Calculated properties

At the DFT (r2SCAN) level, Zr2NiGeSi (space group C2/m, monoclinic) shows a mean separation ⟨d⟩ between nickel and its 4 closest neighbors of 2.349 Å.